HLE16 predicts that the calcium magnesium nitride Ca3Mg3N4 (C2) has a mean electron effective mass of 0.27 electron masses. LDA (VWN) predicts that YBiO2I2 (P4mm) has a mean electron effective mass of 0.23 electron masses. TM predicts that NaInF2Cl2 (P4/mmm) has a mean electron effective mass of 0.37 electron masses. HSE06 hybrid DFT predicts that the calcium silver copper arsenide Ca2AgCuAs2 (P-6m2) (remark: doubtful) has a mean electron effective mass of 0.06 electron masses. LAK gives Al3NPAs (Imm2) a mean electron effective mass of 0.25 electron masses. mBEEF predicts that Ba2H3Cl (P-3m1) has a mean electron effective mass of 0.62 electron masses. mBEEF predicts that the barium titanium lead oxide BaTiPb2O6 (P4mm) has a mean electron effective mass of 0.25 electron masses. DFT (PBEsol) predicts that MgRuSi2O6 (C2/m) has a mean electron effective mass of 2.20 electron masses. rSCAN predicts that the cesium rubidium calcium iodide CsRbCaI4 (I4mm) has a mean electron effective mass of 0.62 electron masses. r2SCAN meta-GGA predicts that BeCdGeO4 (I-4) has a mean electron effective mass of 0.34 electron masses. r2SCAN meta-GGA predicts that ordered Ba0.5Sr0.5Mg2As2 (C2/m) (remark: doubtful) has a mean electron effective mass of 0.38 electron masses. r2SCAN+D3(BJ) gives the strontium scandium oxide SrSc2O4 (C2/m) a mean electron effective mass of 1.87 electron masses.